Computed values

With DFT-PBEsol, we obtain for Sb substituting for Ag in Ag3NO3Se (space group R3c) (1 in 12) a substitutional energy of 0.46 eV.
Calculations on the (100) facet of In4PAs2Sb (space group I-42m) (6.1 Å thin film) with DFT (LDA) (remark: doubtful: it includes the strain energy of another functional's geometry) yield an E_surf of 0.71 J/m2.
Calculations on BaZnGa (space group P63/mmc) with PET-OMat-S (machine-learned potential) (remark: without LO-TO splitting) yield an ω_max(Γ) of 168 cm-1.
With DFT-PBEsol, we obtain for K4As3PH4 (space group P1) (remark: doubtful) a directionally averaged hole effective mass (harmonic mean) of 1.642 mₑ.
Calculations on a Te_Cl center (site 3 of 6) in FeCl3 (space group P1) (1 out of 24) with rVV10 yield a net spin magnetisation per cell of 1 μ_B and a maximum local spin moment of 3.583 μ_B.
Calculations on Sn substituting for Si (site 2 of 3) in Y2RuIr3Si4 (space group P-4m2) (1 in 16) with DFT-HSE06 yield a substitutional energy of 1.62 eV.
With DFT-r2SCAN, we obtain for an In_Ca^{0} center in CaPdIn5 (space group P4/mmm) (28-site supercell) a density of states within about 0.4 eV of the Fermi energy of 0.366 states/eV per atom.
Calculations on a S_Cu^{0} center in CuS2 (space group R-3m) (Cu-rich limit, 24-atom supercell) with DFT-PBEsol yield a ΔE_f of 2.51 eV.
Calculations on VCr3 (space group Cmcm) with MS-B86bl yield a density of states within about 0.4 eV of the Fermi energy of 0.607 states/eV per atom.
With PET-OMat-S (machine-learned potential), we obtain for Co5Te6 (space group R-3) a C44 of 45.70 GPa, a Poisson's ratio ν_H in the Hill approximation of 0.285, a speed of sound (longitudinal, polycrystalline) of 4.133 km s⁻¹, an isotropic aggregate V_S of 2.265 km s⁻¹ and an elastic Debye temperature θ_D of 281.8 K.
Calculations on W substituting for Mo in Mg2Mo3O8 (space group P63mc) (1 in 6) with DFT-r2SCAN (remark: doubtful: a label or description may not fit the structure that was computed) yield a density of states within about 0.4 eV of the Fermi energy of 0.040 states/eV per atom.
Calculations on a v_Hf^{0} center in HfTa2NbC4 (space group Pmm2) (32-site supercell) with DFT-r2SCAN yield an avg. 1NN radial relaxation around the defect (+ outward, − inward) of 0.030 angstrom and a largest host-atom relaxation distance of 0.082 angstrom.
With r2SCAN0, we obtain for an Ir_Si center (site 1 of 3) in HP2-SiS2 (space group P21/c) (1 out of 12) a calculated largest E_g near the Fermi energy of 2.227 eV, a calculated energy separation between the highest filled and lowest empty states of 2.227 eV, a net spin magnetisation per cell of 1 μ_B and a maximum local spin moment of 0.461 μ_B.
Calculations on Be6NiO8 (space group Fm-3m) with DFT-r2SCAN yield a calculated bandgap energy of 2.16 eV.
With SG4, we obtain for Nb6VPd (space group I4/mmm) a calculated bandgap energy of 0.00 eV.
Calculations on the (010) facet of Sc3Cu (space group Immm) (4.8 Å thin film) with HISS yield a workfunction of 3.56 eV.